We ran harmonic transition-state theory on r2SCAN+rVV10//rev-vdW-DF2 on the reaction HCOOH* → COOH* + H* on Ru(0001) precovered with 2.9 CH2CHCH2 per nm² (1.02 nm² cell) (remark: the same calculation in rev-vdW-DF2 missed its lab check on clean surfaces' barriers; any barrier to entering the layer is left out) and found that its log10 of the probability of reaction per impinging gas molecule at 300 °C, provided the layer does not block it is 0.0.
When the reaction Si3H8* → SiH3SiHSiH3* + H* on Si-terminated MnP-type RhSi(011) (axes b < a < c) precovered with 10.1 F per nm² (1.58 nm² cell) is calculated with harmonic transition-state theory on rev-vdW-DF2 (remark: this method missed its lab check on clean surfaces' barriers; the surface itself rearranges; the layer rearranges into a lower form than its reference; the layer has a lower arrangement that the search missed; counts from the reactant's rearranged layer; the top may be too high, as its layer is in a higher form than the reactant's; may include a further rebuilding of the surface; DFT didn't follow the whole path), the log10 of the forward rate constant in s⁻¹ at 200 °C is 11.2, the log10 of the forward rate constant in s⁻¹ at 300 °C is 11.5 and the log10 of the forward rate constant in s⁻¹ at 400 °C is 11.7.